First-principles data

r²SCAN with a full core hole predicts that an O atom (neighbours In at 2.07 Å (which has 6 O), In at 2.08 Å (6 O), In at 2.09 Å (6 O)) in amorphous phase of In-Ga-Zn-O with 10:1:1 cation stoichiometry (quenched structure 6, no defects, broadening of 1 eV, energy axis shifted so the ZnO peak matches experiment) (remark: such values missed their lab check; a learned potential made the glass) has an O K-edge absorption onset at a cross section of 0.25 Mb of 531.71 eV, an E<sub>centroid</sub> (O K-edge XAS, 528–548 eV) of 538.11 eV, an oxygen K-edge absorption peak energy (1st of 2 peaks) of 533.7 eV and a photon energy of O K-edge absorption peak 2 of 2 of 538.1 eV.